First-principles data

Crystal & Space group & Functional & Remark & Barrier to splitting adsorbed NH3 by a learned potential, which relaxed the structures [eV] & Transition-state energy for splitting NH3 by a learned potential, which relaxed the structures [eV] & Energy of NH3's fragments side by side by a learned potential, which relaxed the structures [eV] \\
\hline
orthorhombic LaGe(001) slab & Pnma, No. 62 & PET-MAD, on structures that it relaxed and DFT didn't & on (001), N next to La, H to Ge and La & 0.54 & -0.309 & -1.38 \\